With HSE06, we obtain for a two-dimensional (2D) nanosheet of Cr$_{3}$CoTe$_{8}$ (space group C2/m) (1-layer slab) a calculated band gap of 0.00 eV.
Calculations on AgCdGaTe3 (space group Cm) with MACE-MPA-0+D3(BJ) (machine-learned potential) yield a volume of 31.9 Å³ per atom.
Calculations on ZrTiMn$_{4}$ (10$\bar{1}$0) (space group P$\bar{3}$m1) (4.1 Å slab) with PBEsol (remark: doubtful) yield a vertical distance between the film's topmost and bottommost nuclei of 3.257 Å.
Calculations on the neutral Rh vacancy in VRh$_{3}$ (space group P6$_{3}$/mmc) (24-atom supercell) with r²SCAN yield a mean outward NN displacement Δr around the defect of -0.032 Å and a largest displacement of a host atom of 0.059 Å.
With PBEsol, we obtain for the (100) surface of NiZrP2 (space group P4/nmm) (3.6 Å film) a density of states within about 0.2 eV of the Fermi energy of 0.526 states/eV per atom.
With r²SCAN, we obtain for a neutral Ta interstitial in HfTa2SnSe8 (space group P2/m) (36-atom cell) a density of states within about 0.4 eV of the Fermi energy of 0.277 states/eV per atom.
Calculations on MnNi$_{2}$Zn (space group I4/mmm) with HSE06 yield a magnetic moment per atom of 1.18 μB per atom.
Calculations on TiMnRhCo (space group F$\bar{4}$3m) with WC yield a density of states within about 0.2 eV of the Fermi energy of 0.442 states/eV per atom, an avg. Fermi velocity v$_{F}$ of 3.015 10⁵ m/s, a spin polarization near E$_{F}$ of 20.94 % and a maximum spin magnetic moment on a single atom of 3.306 μB.
With PBEsol, we obtain for SrAg$_{2}$S$_{2}$ (0001) (space group P$\bar{3}$m1) (6.9 Å slab) a calculated direct gap E$_{g}$,dir of 0.851 eV.
Calculations on TiPtAuCu (1 0 0) (space group I$\bar{4}$m2) (11.7 Å slab) with PBEsol (remark: doubtful) yield a density of states within about 0.2 eV of the Fermi energy of 0.771 states/eV per atom.
With HSE03, we obtain for Ti replacing Si in Zr$_{2}$Si (dizirconium silicide) (space group I4/mcm) (substitution level 1/8) a density of states within about 0.4 eV of the Fermi energy of 0.619 states/eV per atom.
With SevenNet-0 (machine-learned potential), we obtain for Ti$_{7}$Fe$_{5}$Co (space group Cm) a formation enthalpy of -0.34 eV atom⁻¹.
With r²SCAN, we obtain for Al replacing Hg in HgZn$_{2}$S$_{2}$Te (space group Imm2) (substitution level 1/5) a lattice parameter a of 4.043 Å, a b of 12.49 Å, a lattice parameter c of 5.716 Å, a ⟨d$_{NN}$⟩ (dopant site, 4-fold coordination) of 2.472 Å and an atomic volume change ΔΩ/Ω$_{0}$ of -0.457 %.
Calculations on the (0001) surface of K$_{2}$NbCl$_{6}$ (potassium hexachloroniobate(IV)) (space group P$\bar{3}$m1) (11.3 Å slab) with r²SCAN+SOC yield a work function of 4.09 eV.
With PBEsol, we obtain for a (100) film of AgZn2GaS4 (about 11 Å thick ({110} on the underlying tetragonal axes), with Se for the outermost S) an electron affinity χ of 4.56 eV.
Calculations on a neutral Rh-on-vanadium antisite (next to 8 V) in V$_{8}$Rh (space group I4/mmm) (in the rhodium-rich limit, using a cell of 27 atoms) with PBEsol yield a defect formation enthalpy ΔH$_{f}$ of -1.46 eV.
Calculations on a two-dimensional (2D) nanosheet of PtSSe (space group C2/m) (2 layers thick) with BEEF-vdW yield an ionisation energy of 5.71 eV.
With r²SCAN+SOC, we obtain for Ga replacing Al (12-fold site) in CaRhAl$_{5}$ (space group P4/mmm) (substitution level 1/20) (remark: doubtful: it includes the strain energy of another functional's geometry) a substitution energy E$_{sub}$ of -0.21 eV.
Calculations on Mg$_{4}$ZrAg$_{5}$ (space group P4/mmm) with r²SCAN yield a lattice parameter a of 3.217 Å, a lattice parameter c of 17.76 Å, a D$_{calc}$ of 6.575 g cm⁻³, a mean distance to the closest neighbouring atom of 2.867 Å and a minimum distance between any two atoms of 2.846 Å.
Calculations on a neutral Al-on-In antisite (site 2 of 3) in Sc$_{2}$In$_{3}$AlN$_{6}$ (space group Cm) (24-atom supercell) with MS2 yield a calculated largest energy gap near the Fermi level of 1.695 eV and a calculated ε(lowest unoccupied) − ε(highest occupied) of 1.695 eV.
Calculations on the (0 0 1) surface of Li$_{2}$O (lithium oxide) (space group P4$_{2}$/mnm) (18.4 Å slab) with rev-vdW-DF2 yield an ionisation energy of 5.14 eV.
Calculations on a two-dimensional (2D) nanosheet of Te$_{2}$O$_{3}$F$_{2}$ (space group P$\bar{1}$) (2 layers thick) with rVV10 yield an ionisation energy of 7.50 eV.
Calculations on a neutral Ni vacancy in Hf2NiSi2 (space group P4/mbm) (30-atom cell, from the pure elements) with BLYP (remark: doubtful: it includes the strain energy of another functional's geometry) yield a defect formation enthalpy ΔH$_{f}$ of 2.29 eV.
Calculations on the (10-10) surface of Y3AuAl3Ge2 (space group P-62m) (6.0 Å film) with r²SCAN+SOC (remark: doubtful: it includes the strain energy of another functional's geometry) yield an E$_{surf}$ of 1.07 J/m^2.
With BEEF-vdW, we obtain for YZnSbO (space group P4/nmm) (remark: doubtful: the gap is so narrow that the bands may be inverted) an electron band mass of 0.88 m₀.
Calculations on Au replacing Pt (site 3 of 3) in Sr$_{2}$CaPt$_{4}$Ga$_{3}$ (space group C222) (substitution level 1/12) with HSE06 yield a substitution energy E$_{sub}$ of 0.71 eV.
With TM, we obtain for strontium on the calcium site (Sr_Ca) (6-fold site) in monoclinic Ca2LaO6Ru (space group No. 7) (1-in-8 replacement) (remark: not the ground state) a total spin moment per cell of 12 μB and a maximum spin magnetic moment on a single atom of 1.995 μB.
With PET-OMat-S (machine-learned potential), we obtain for TiPtCoCu (space group P2$_{1}$/m) a formation enthalpy of -0.43 eV atom⁻¹.
With PBEsol, we obtain for Mn$_{2}$Fe$_{3}$Pt$_{2}$Ni$_{3}$ (1 1 0) (space group P4mm) (5.5 Å slab) (remark: not the ground state) a maximum spin magnetic moment on a single atom of 4.086 μB.
Calculations on MgZr$_{2}$N (11$\bar{2}$0) (space group R3m) (8.2 Å slab) with PBEsol yield a density of states within about 0.2 eV of the Fermi energy of 0.817 states/eV per atom.
With HSE06, we obtain for a neutral Zr-on-In antisite in ZrIn$_{2}$Al (space group I4/mmm) (36-site supercell, all Δμ = 0 relative to the elemental phases) (remark: doubtful: it includes the strain energy of another functional's geometry) a defect formation enthalpy ΔH$_{f}$ of 0.72 eV.
Calculations on Zn$_{2}$In$_{3}$ (1 0 0) (space group P4/mbm) (7.2 Å slab) with PBEsol (remark: doubtful) yield a work function of 4.15 eV.